Calculated properties

Crystal	Symmetry	Case	Functional	Remark	Result
rutile titania	P4$_2$/mnm	Ru dopant on a Ti site ($\mathrm{Ru_{Ti}}$)	DD-RSH-CAM	less sure for a partly filled d or f shell	transition level above valence band (+1/0) 1.85 eV; transition level below conduction band (+1/0) 2.22 eV; transition level above valence band (0/-1) 2.45 eV; transition level below conduction band (0/-1) 1.63 eV; transition level above valence band (-1/-2) 3.17 eV; transition level below conduction band (-1/-2) 0.90 eV
cubic In$_3$AlAs$_4$	P-43m	Si in an interstitial position ($\mathrm{Si_{i}}$), chemically ordered alloy	r2SCAN+rVV10 with HSE06 band edges	a lower state may be missing; a further charge may be stable	lowest stable charge 0.00 e
substitutional Cl at the O site in a-InGaZnO with In:Ga:Zn = 1:3:2	-	E$_F$ − E$_{CBM}$ = 0, vs. ½Cl$_2$ and ½O$_2$	r²SCAN	a learned potential made the glass; not checked against measurements	standard deviation over sites of the formation energy (charge +1) 0.32 eV
amorphous indium gallium oxide with an atomic In:Ga ratio of 1:1	-	O atom (of a hydroxyl; neighbours In at 2.18 Å (which has 6 O), In at 2.22 Å (6 O), In at 2.38 Å (7 O); H at 0.980 Å; 0.98 Å from the defect) at interstitial H (charge +1; as a hydroxyl; nearest metals In at 2.6 Å, In at 2.7 Å, In at 2.7 Å, In at 3.0 Å and Ga at 3.0 Å), broadening of 1 eV, energy axis shifted so the ZnO peak matches experiment	r2SCAN with a full core hole	such values missed their lab check; a learned potential made the glass; includes a lasting rearrangement of the glass	onset of the O K-edge absorption (where the cross-section reaches 0.25 Mb) 533.56 eV; centroid of the O K-edge absorption (over 528 to 548 eV) 539.03 eV; peak energy of the O K-edge absorption (1st of 3 peaks) 536.1 eV; peak energy of the O K-edge absorption (2nd of 3 peaks) 539.3 eV; peak energy of the O K-edge absorption (3rd of 3 peaks) 545.6 eV